Computed values

monoclinic lithium rhodium oxide LiRh₂O₄ (P2₁/c, No. 14) was studied in DFT (r2SCAN), where its energy of formation equals -1.2 eV per atom.

Within DFT (r2SCAN), tetragonal Pd-Al-Bi compound Pd₂AlBi (P4/nmm, No. 129) is found to have an energy of formation of -0.6 eV per atom.

rhombohedral RbIO₃ (rubidium iodate) (R3m, No. 160) was studied in DFT (r2SCAN), where its energy of formation equals -1.0 eV per atom.

Within DFT (r2SCAN), orthorhombic copper gold thallium telluride Cu₁₈Au₆TlTe (Pmmm, No. 47) is found to have an energy of formation of 0.0 eV per atom.

maleevite (BaSi₂B₂O₈) was studied in DFT (r2SCAN), where its energy of formation equals -3.0 eV per atom.

NaCl-type thulium phosphide was studied in DFT (r2SCAN), where its energy of formation equals -1.9 eV per atom.

Within DFT (r2SCAN), tetragonal W₂GeSi₃ (P4/nmm, No. 129) is found to have an energy of formation of -0.2 eV per atom.

Within r2SCAN+rVV10, Pb3Zr2TiO12 (Pc) is found to have an energy of formation of -2.3 eV per atom.

Within DFT (r2SCAN), hexagonal cesium cobalt germanide CsCo₂₄Ge₂₆ (P6/mmm, No. 191) is found to have an energy of formation of -0.1 eV per atom.

Within DFT (r2SCAN), cubic Tm-Ru compound TmRu (Pm-3m, No. 221) is found to have an energy of formation of -0.5 eV per atom.

tetragonal Sc₃BaGeN₂ (I4/mmm, No. 139) was studied in DFT (r2SCAN), where its energy of formation equals -1.5 eV per atom.

trigonal Ba₂₄CuSb₇B₈O₂₄ (P-3m1, No. 164) was studied in HSEsol, where its energy of formation equals -2.4 eV per atom.

rhombohedral potassium barium thorium fluoride K₆BaTh₆F₃₀ (R-3, No. 148) was studied in DFT (r2SCAN), where its energy of formation equals -4.1 eV per atom.

Within r2SCAN+rVV10, monoclinic palladium gold niobium telluride Pd₃AuNb₂Te₁₂ (C2/m, No. 12) is found to have an energy of formation of -0.3 eV per atom.

Within DFT (r2SCAN), PbTeO3 (C2/c) is found to have an energy of formation of -1.2 eV per atom.

orthorhombic ZnCsSi₃As₅ (P222₁, No. 17) was studied in HSE06+D3, where its energy of formation equals -0.2 eV per atom.

Within DFT (r2SCAN), Cs8BaTi2O9 (P-1) is found to have an energy of formation of -2.2 eV per atom.

tetragonal Ga₂CdGeAs₄ (I-42m, No. 121) was studied in DFT (r2SCAN), where its energy of formation equals -0.3 eV per atom.

Within DFT (r2SCAN), rhombohedral PbHfO₃ (lead hafnate) (R3c, No. 161) is found to have an energy of formation of -2.8 eV per atom.

BiCu2SbSe2S2 (Pmn21) was studied in r2SCAN+D4, where its energy of formation equals -0.3 eV per atom.

orthorhombic ThB₄O₈ (Pnma, No. 62) was studied in hybrid DFT (HSE06), where its energy of formation equals -2.9 eV per atom.

orthorhombic SnInAgSeS₃ (Ima2, No. 46) was studied in DFT (r2SCAN), where its energy of formation equals -0.5 eV per atom.

Within DFT (r2SCAN), tetragonal hafnium tantalum niobium carbide Hf₂TaNbC₄ (I-4m2, No. 119) is found to have an energy of formation of -0.9 eV per atom.

LiAu14Zn10In3 (P63/mmc) was studied in DFT (r2SCAN), where its energy of formation equals -0.2 eV per atom.